Crystal	Symmetry	Case	Theory	Remark	Result
Be₄Se₅Zn	R3m, no. 160	-	r2SCAN meta-GGA	-	frequency of the lowest Γ-point optical mode (negative values denote imaginary frequencies) 52.57 cm-1; isotropic average of the lattice thermal conductivity tensor at 300 K 29.09 W/(m K); in-plane (⊥ c) lattice thermal conductivity at 300 K 35.94 W/(m K); mean phonon thermal conductivity κ_ph at 300 K, excluding phonon-isotope scattering 36.34 W/(m K)
MnNiO₂	Cmmm, no. 65	external pressure of 4 GPa	HSE06 hybrid DFT	doubtful	calculated energy gap 1.13 eV